DFT results

We ran HSE on a Mg_Hf-S_O pair in monoclinic HfO2 (lowest-energy structure taken separately for each charge) (remark: a charge isn't stable at this strain; not checked against measurements) and found that its ΔEf (q = 0) at -1% strain under uniaxial stress along [100] is 146 meV.